Computed values

formula; symmetry; system; method; remark; E_surf [J/m2]
(112̄0)-oriented NRu₂ surface; #166; thickness t = 5.4 Å; PET-OMat-S (machine-learned potential); -; 0.88
(010)-oriented HfPdSi surface; #62; thickness t = 7.7 Å; r2SCAN; doubtful: it includes the strain energy of another functional's geometry; 2.45
Zr2CN; R-3m; (10-10) surface, 4.7 Å film; LDA; doubtful: it includes the strain energy of another functional's geometry; 3.64
(112̄0)-oriented CdNiSe₂ surface; #160; thickness t = 8.2 Å; PBEsol; doubtful: it includes the strain energy of another functional's geometry; 0.29
(100)-oriented AlCo₂Ni surface; #139; thickness t = 3.6 Å; MEAM (force field); -; 2.13
(010)-oriented BeS₂SeZn₂ surface; #44; thickness t = 5.6 Å; PBE; doubtful: it includes the strain energy of another functional's geometry; 0.60
Co₂P (dicobalt phosphide); #62; (001) surface, thickness t = 13.1 Å; r2SCAN; doubtful: it includes the strain energy of another functional's geometry; 2.16
(001)-oriented C₃HfTa₂ surface; #71; thickness t = 4.8 Å; PBE; -; 3.81
Sc₂O₃ (scandium oxide); #167; (0001) surface, thickness t = 7.1 Å; PBE; doubtful: it includes the strain energy of another functional's geometry; 1.29
Ta₂O₅ (tantalum pentoxide); #65; (010) surface, thickness t = 19.5 Å; vdW-DF-cx; -; 0.93
Nb2CN; P4/mmm; (110) surface, 6.6 Å film; PBE; doubtful: it includes the strain energy of another functional's geometry; 1.33
(100)-oriented CaO₆SrTi₂ surface; #121; thickness t = 5.4 Å; PET-MAD-S 1.6 (machine-learned potential); -; 1.03